- Sc6TeSe5 [C2/m]: DFT-r2SCAN daylight through a 10 nm film 75 %, width of hyperbolic range 0.00 eV, mean interband ε2 from 800 to 2500 nm 20